Ba2ZnTcO6 [Fm-3m] by r2SCAN → real relative permittivity (n² − k²) at 633 nm 6.7, imaginary part of the dielectric constant at a wavelength of 633 nm 1.5
SrRh2Ga5 [Immm] by r2SCAN → mean atoms-in-molecules (AIM) basin volume for Sr 19.0 Å3, mean atoms-in-molecules (AIM) basin volume for Rh 21.4 Å3, mean atoms-in-molecules (AIM) basin volume for Ga 17.2 Å3
In2Te3 (indium sesquitelluride) [Imm2] by r2SCAN+rVV10 shifted to the HSE06 gap → computed absorption onset relative to the band gap 0.39 eV, absorption threshold for vertical transitions at α = 10 μm⁻¹ 2.16 eV, linear absorption coefficient (direct transitions, 589 nm) 8.2 per μm, theoretical maximum power conversion efficiency of a 0.5 μm thick solar cell from direct absorption 23.1 %
HgGaPaCl6 [P-31c] by r2SCAN+rVV10 → first-neighbor distance r(Pa–Cl) 2.56 Å, first-neighbor distance r(Ga–Cl) 2.96 Å, first-neighbor distance r(Hg–Cl) 3.35 Å
ZrTaGa [P4/nmm] by r2SCAN → resistivity × MFP, worst axis 20.7 ×10⁻¹⁶ Ω m²
Cs4LiNp3O12 [I4/mmm] by r2SCAN+U → energy above the convex hull 53 meV per atom, ρ_calc 6.99 g/cm3
Y2Cu2O2TeS [P4mm] by r2SCAN → B/G ratio 2.39, P-wave velocity VP 4.79 km s⁻¹, transverse elastic wave velocity vt 2.48 km s⁻¹, mean acoustic wave velocity 2.78 km s⁻¹, TD 323 K, minimal lattice thermal conductivity (k_min) 0.83 W/m·K
Hf4Co7Ge6 [Im-3m] by r2SCAN → N(EF) 0.37 per eV per atom
KPbCeBr6 [P-31c] by r2SCAN+U → energy above the convex hull 20 meV per atom, ρ_calc 4.01 g/cm3
CaPdF5 [C2/c] by r2SCAN → energy above the convex hull 23 meV per atom, cohesive energy 4.15 eV atom⁻¹, ρ_calc 3.72 g/cm3
CsK(SH)2 [Pm] by r2SCAN+rVV10 shifted to the HSE06 gap → static refractive index n(0) 1.70, optical permittivity ε_opt 2.89, n at 589 nm 1.74, zero-frequency electronic birefringence Δn(0) 0.007, birefringence Δn at 589 nm 0.015, Abbe value 27
Pd12In3Sn [P4/mmm], 119Sn Mössbauer parameters by r2SCAN → Sn IS vs. CaSnO3 or SnO2 1.66 mm/s, quadrupolar splitting for Sn 0.06 mm/s, Vzz at the Sn nucleus -0.70 ×10²¹ V/m², asymmetry parameter η of the Sn EFG tensor 0.00
Ba3SrAu2 [C2/m] by r2SCAN+rVV10 → net spin magnetisation including spin-orbit coupling 0.31 μB per formula unit
LaPt4In4 [P63/mmc] by r2SCAN → plasma energy 4.88 eV, rms electron group velocity at EF 7.49 ×10⁵ m/s, ρ0 × λ 16.0 ×10⁻¹⁶ Ω m², minimum plasma frequency 3.14 eV, ωp,max 5.55 eV, ρλ along the most favorable axis 12.5 ×10⁻¹⁶ Ω m²
V2CuAu [P4mm] by r2SCAN → N(EF) 0.15 per eV per atom
Na3Bi2ScSe6 [C2/m] by r2SCAN+rVV10 → 6s-projected electron count per Bi site in the occupied bands 2.0, Bi 6s-band center vs. VBM (occupied states) -10.03 eV, 6p-projected electron count per Bi site in the occupied bands 2.2, 3d-projected electron count per Sc site in the occupied bands 1.6, 4p-projected electron count per Se site in the occupied bands 4.9, Se 4p-band center vs. VBM (occupied states) -2.04 eV